Calculated properties

formula & case & theory & remark & result \\
\hline
β-Si$_{3}$N$_{4}$(0001) surface terminated with 6.0 NH$_{2}$ and 6.0 NH per nm² & band of the wag of NH2 bonded to Hf and Si (mixed with the twist of NH2 bonded to Hf and Si; the higher in wavenumber of 2 such; one mode per cell) at the reacting site after the step N-HfCl2(NH2)* + NH3 → N-HfCl(NH2)2* + HCl (earlier: HfCl4 binds at N-H and loses Cl as HCl, then NH3 replaces the grafted group's Cl with NH2, releasing HCl), cell area 1.5 nm² & GGA-PBEsol & such values missed their lab check in r2SCAN+rVV10; the product may have lower forms & harmonic wavenumber 933 cm-1 \\
bare Ru(0001) surface & band of the symmetric Mo-Cl stretch of Cl bonded to Mo and Ru (one mode per cell) at the reacting site after the step MoCl3* → MoCl2* + Cl* (earlier: MoCl5 dissociates at its bond to Cl, then the fragment gives Cl to the face), cell area 1.0 nm² & rev-vdW-DF2 & such values missed their lab check in r2SCAN+rVV10; other bonds also changed, which the equation doesn't show; the product may have lower forms & harmonic wavenumber 297 cm-1 \\
α-cristobalite SiO$_{2}$(101) surface with 4.9 single silanol groups per nm² & band of the Si-O stretch of OH bonded to Si (mixed with the bend of OH bonded to Si; motion of the slab's own bonds; 5 modes per cell) at the reacting site before the step O-SiMe3* + Sn(NMe2)4 → O-Sn(NMe2)3* + SiMe3(NMe2) (earlier: SiMe3(NMe2) binds at O-H and loses NMe2 as HNMe2), cell area 1.6 nm² & r²SCAN+rVV10 & such values missed their lab check in r2SCAN+rVV10 & harmonic wavenumber (intensity-weighted mean) 925 cm-1; harmonic wavenumber with D in place of H 900 cm-1 \\
bare AlN(10$\bar{1}$0) surface & band of the torsion of CH3 bonded to N (mixed with the motion of the slab's own bonds; 5 modes per cell) at the reacting site after the step Hf(NMe2)4 → Hf(NMe2)3* + NMe2*, cell area 0.9 nm² & rev-vdW-DF2 & the product may have lower forms; less sure, as it couples to atoms that were held & harmonic wavenumber (intensity-weighted mean) 320 cm-1 \\